DFT (r2SCAN) run on Sc6MgN2 (P-3m1) finished: enthalpy of formation = -0.96 eV atom⁻¹
r²SCAN+rVV10 run on Sn7Ge24MoTe32 (R3m) finished: enthalpy of formation = -0.06 eV atom⁻¹
DFT (r2SCAN) run on LiBeN (Cmce) finished: enthalpy of formation = -0.92 eV atom⁻¹
DFT (PBEsol) run on ZrCuGe (Pnma) finished: enthalpy of formation = -0.66 eV atom⁻¹
DFT (r2SCAN) run on Cs2MgI2Br2 (I4/mmm) finished: enthalpy of formation = -1.70 eV atom⁻¹
DFT (r2SCAN) run on Ta4VC5 (I4/m) finished: enthalpy of formation = -0.65 eV atom⁻¹
DFT (r2SCAN) run on GdAg24AlRh6F48 (P-1) finished: enthalpy of formation = -1.68 eV atom⁻¹
r²SCANh run on PbCu16Zn8Si7Te16S16 (P2) finished: enthalpy of formation = -0.45 eV atom⁻¹